Simulation summary

With HISS, we obtain for an O dangling bond (backed by one Si) with added F near the interface of SiO2 on Si(001) (model 2) (depth in a-SiO$_{2}$ = 3.8 Å, relative to interface 2) (remark: one site in one model; one charge is only metastable; a lower structure may be missing; the passivant doesn't stay bonded at the defect; the defect moves or rebonds away from this site; its depth differs with its charge; the same calculation in HSE06 missed its lab check) an energy of the -1/-2 charge transition level above the valence-band maximum of silicon of 1.58 eV.